Crystal & Symmetry & Theory & Result \\
\hline
matlockite-type BiOI & - & r2SCAN & magnetic moment 0.00 μ_B/atom \\
cubic Na3PSe4 & I-43m & r2SCAN+rVV10 & calculated E$_{g}$ (direct) 1.43 eV \\